First-principles data

The Al_Si-Al_Si complex in hafnon (HfSiO4) (charge -1, spin 1/2, about Cs symmetry, nucleus: Hf with 8 O at 2.09 to 2.33 Å, 2.33 Å from the atom with the most spin) was studied in r2SCAN on HSE06 geometries (remark: this charge is never the stable one), where its atomic spin population (Voronoi partitioning) equals -0.009 electrons. Within binary-encounter-Bethe (BEB) theory on Hartree-Fock orbitals with an ωB97M-V threshold, gaseous HfMe (name: methylhafnium) (remark: not checked against measurements; its ionization threshold is unsure) is found to have a total electron-impact ionization cross section Q_ion(8 eV) of 0.967 Å², a total electron-impact ionization cross section Q_ion(10 eV) of 2.33 Å², a total electron-impact ionization cross section Q_ion(12 eV) of 3.52 Å² and a total electron-impact ionization cross section Q_ion(15 eV) of 5.03 Å².